First-principles data

| formula | symmetry | system | method | remark | result | experiment |
|---|---|---|---|---|---|---|
| Au4AgIn | C2/m | +0.8% uniaxial strain along [001] | PET-OMAD-S (machine-learned potential) | - | lowest optical phonon at the zone centre (negative if imaginary) 53.95 cm⁻¹ | - |
| SrCa3Ag8 | #8 | - | DFT (r2SCAN) | - | density 6.264 g/cm³; mean distance to the nearest neighbour 2.908 Å; lattice constant a 9.440 Å; lattice constant b 7.379 Å; lattice constant c 9.406 Å; β of the conventional cell 120.0 ° | - |
| AgAs3 | #166 | - | DFT (r2SCAN) | - | volume 19.6 Å³ per atom | - |
| Cd5SeTe4 | R3m | - | DFT-PBEsol | - | lowest optical phonon at the zone centre (negative if imaginary) 20.92 cm⁻¹ | - |
| YAg2 | I4/mmm | - | DFT (r2SCAN) | - | lattice constant a 3.715 Å; lattice constant c 9.228 Å; density 7.945 g/cm³; mean distance to the nearest neighbour 3.016 Å | a = 3.701, c = 9.201 Å (MoSi2 type) |
| Cd5S2SeTe2 | R3m | - | hybrid DFT (HSE06) | - | volume 29.9 Å³ per atom | - |
| Sr4Ir4CdInSi2 | I4mm | - | PET-OMat-S (machine-learned potential) | without LO-TO splitting | top optical phonon 368 cm⁻¹ | - |
| Rh5PtAu2Zn4 | #139 | - | PET-OMAD-S (machine-learned potential) | - | energy of formation -0.20 eV per atom | - |